Be2PdS3 (P-4m2), temperature: 300 by r²SCAN → lattice thermal conductivity along c at 300 K by the Boltzmann equation in r2SCAN 14.48 W/(m K)
Cu2Ga4Te7 (C2), temperature: 300 by r2SCAN+rVV10 → lattice thermal conductivity along c at 300 K by the Boltzmann equation in r2SCAN 5.74 W/(m K)
GeSbSe (Pnna), temperature: 300 by r2SCAN+rVV10 → lattice thermal conductivity along c at 300 K by the Boltzmann equation in r2SCAN 0.56 W/(m K)
Mg3H4O (R-3m), temperature: 300 by r2SCAN+rVV10 → lattice thermal conductivity along c at 300 K by the Boltzmann equation in r2SCAN 1.58 W/(m K)